Simulation summary

An interstitial Ni atom in La2O3 glass (site average) was studied in hybrid DFT (HSE06) (remark: this method failed its lab check; a learned potential made the glass), where its U_eff = E(q+1) + E(q−1) − 2E(q) at q = +2 equals 1.52 eV and its U_eff = E(q+1) + E(q−1) − 2E(q) at q = +1 equals 0.96 eV.